According to r2SCAN, Ag1 Cu1 Ge1 Mg1 Te4 in I-4, tetragonal has a shear modulus of 17 GPa and a Young's modulus of 46 GPa.
According to r²SCAN+rVV10, Cu1 Lu1 Se1 Te3 Zn2 in R3m, rhombohedral has a shear modulus of 26 GPa and a Young's modulus of 69 GPa.
According to r2SCAN, Mn1 P5 Si1 in C2/m, monoclinic has a shear modulus of 116 GPa and a Young's modulus of 271 GPa.
At the r2SCAN level, Ga2 Ge1 Mg1 N4 in Pc, monoclinic shows a shear modulus of 101 GPa and a Young's modulus of 256 GPa.
At the r2SCAN level, 3R-AgCrO₂ shows a shear modulus of 46 GPa and a Young's modulus of 127 GPa.
According to r2SCAN, perovskite RbCuF₃ in I4/mcm, tetragonal has a shear modulus of 29 GPa and a Young's modulus of 73 GPa.
At the r2SCAN level, Ge3 Lu3 Sc2 in P6₃/mcm, hexagonal shows a shear modulus of 69 GPa and a Young's modulus of 164 GPa.
At the r²SCAN+rVV10 level, Cd1 Cs2 Ge1 Se4 in I-42m, tetragonal shows a shear modulus of 12 GPa and a Young's modulus of 30 GPa.
At the r2SCAN level, Gd1 Lu1 O3 in R-3, rhombohedral shows a shear modulus of 65 GPa and a Young's modulus of 171 GPa.
According to r2SCAN, Bi1 Rh3 Sn2 in P-62m, hexagonal has a shear modulus of 71 GPa and a Young's modulus of 181 GPa.
According to r²SCAN+rVV10, Hf2 Te3 in R-3, rhombohedral has a shear modulus of 40 GPa and a Young's modulus of 99 GPa.
According to r2SCAN, N3 Sc4 in C2/c, monoclinic has a shear modulus of 119 GPa and a Young's modulus of 285 GPa.
At the r2SCAN level, Nb3 O6 Sc1 in P6₃22, hexagonal shows a shear modulus of 118 GPa and a Young's modulus of 289 GPa.
At the r²SCAN+rVV10 level, Se3 Sr1 in Pca2₁, orthorhombic shows a shear modulus of 13 GPa and a Young's modulus of 34 GPa.
At the r²SCAN+rVV10 level, NdAsSe in P21/m shows a shear modulus of 45 GPa and a Young's modulus of 112 GPa.
At the r²SCAN+rVV10 level, Ba6 Ir1 O2 in C2/c, monoclinic shows a shear modulus of 6 GPa and a Young's modulus of 15 GPa.